Calculated properties

a Si dangling bond (backed by three C) near the interface of Al2O3 on 4H-SiC(0001), 0.8 Å into the 4H-SiC from interface 1, the Si face, (0001), of 4H-SiC against Al2O3, total charge 0, reaction: Si• + HCl → Si-Cl + H by r2SCAN+rVV10 (remark: one path at one site in one model; a doubtful saddle; no saddle lies above both ends; not checked against measurements) → apparent reaction barrier measured from the isolated neutral dangling bond and gaseous HCl 0.60 eV